Simulation summary

CrAlSe3 (P21/m), 2D sheet, number of layers: 1; r2SCAN+rVV10; cleavage energy E_cl: 0.24 J m-2
Cu4Zn8Sn (C2/m), neutral antisite Cu on the Zn sublattice (CuZn) (10-fold site), periodic cell with 26 atoms; HISS; density of states N(E) averaged over approximately E_F ± 0.4 eV: 0.240 states/eV per atom
Pd6ZnIn5 (C2/m), (010) surface, 6.8 Å film; DFT (PBEsol); surface energy: 0.91 J m-2
AgSn2Bi (Cmcm); r2SCAN meta-GGA; density of states N(E) averaged over approximately E_F ± 0.2 eV: 0.427 states/eV per atom
SrSnS2 (P21/m), (010) surface, 4.1 Å film; HSE12s (remark: doubtful: it includes the strain energy of another functional's geometry); surface energy: 0.39 J m-2
infinite-layer SrCuO2 (P4/mmm), Ba-on-Sr substitution (BaSr), 1 in every 8 substituted; r2SCAN meta-GGA; ΔE_sub: 0.71 eV
Ca2SnBiO6 (R3); HSE06 hybrid DFT; density of states N(E) averaged over approximately E_F ± 0.4 eV: 0.179 states/eV per atom
Zr3Zn3N (Fd-3m), Ta-on-Zr substitution (TaZr), 1 in every 12 substituted; r2SCAN meta-GGA; lattice constant a: 12.04 Å; average distance from the dopant site to its 2 nearest neighbors: 2.165 Å; relative change in mean atomic volume: -0.938 %
LaPtSb (P63mc), neutral Sb vacancy (VSb), vs. pure elements, 24 atoms/cell; DFT (PBEsol); formation energy E_f: 3.41 eV
Cd2Sn2AsSb3 (C2), neutral antisite As on the Sn sublattice (AsSn), vs. pure elements, 32 atoms/cell; DFT (PBEsol); formation energy E_f: 0.87 eV
Ta2NbCN2 (Cm), neutral N vacancy (VN) (next to 4 Nb and 2 Ta), periodic cell with 36 atoms; r2SCAN meta-GGA; density of states N(E) averaged over approximately E_F ± 0.4 eV: 0.401 states/eV per atom
HfNbSnS6 (P312); PET-OMat-S (machine-learned potential) (remark: doubtful: it includes the strain energy of another functional's geometry); formation energy: -0.91 eV per atom